With r²SCAN on HSE06 geometries, we obtain for the (V_O + Al_La) complex in A-lanthanum oxide (charge -2, spin 1, on the O site with 4 La at a mean 2.39 Å, about C1 symmetry, nucleus: La with 7 O at 2.32 to 2.78 Å, 3.84 Å from the atom with the most spin) (remark: the ground state is unsure; probably depends on the cell's size) a spin-up minus spin-down electron count in the atom's Voronoi cell of 0.013 electrons. Calculations on the band of the Al-Cl stretch of Cl bonded to Al (one mode per cell) at the reacting site after the step O-AlCl2* + H2O → O-AlCl(OH)* + HCl (earlier: AlCl3 monomer binds at O-H and loses Cl as HCl) on a-InGaZnO4 surface at a coverage of 6.9 OH/nm² (1.2 nm² cell) with GGA-PBEsol (remark: one small patch, and a learned potential made the glass; the product may have lower forms) yield a mean internuclear distance r of the bonds taking part in the stretch of 2.116 Å. Calculations on V_O + 2 F near the a-SiO2/a-InGaZnO4 interface (6.3 Å into the amorphous InGaZnO4 from interface 2) with HSE (remark: one site in one model; an unsure charge correction; a lower structure may be missing; its depth differs with its charge; not checked against measurements) yield an energy gained by binding 2 separate interstitial F atoms from 5.1 Å into a-InGaZnO4 (positive if bound), E_F at the top of the a-InGaZnO4 valence band of 2.11 eV, a binding energy, positive = bound, referenced to 2 separate F interstitial atoms 5.1 Å into the amorphous InGaZnO4, at E_F = E_mid(a-InGaZnO4) of 2.11 eV and an energy gained by binding 2 separate interstitial F atoms from 5.1 Å into a-InGaZnO4 (positive if bound), E_F at the bottom of the a-InGaZnO4 conduction band of 2.11 eV. Calculations on an In atom (bonded to 6 O; 2.75 Å from the defect) at interstitial H (charge +1; as a hydroxyl; nearest metals In at 2.3 Å, In at 2.6 Å, In at 2.7 Å, In at 2.7 Å and Ga at 3.0 Å) in amorphous In-Ga mixed oxide with a molar In-to-Ga ratio of 2:1 with LAK on r²SCAN geometries (remark: such values missed their lab check, which had only other elements; a learned potential made the glass) yield a ¹¹⁵In quadrupole coupling C_Q (eQV_zz/h) of 187 MHz.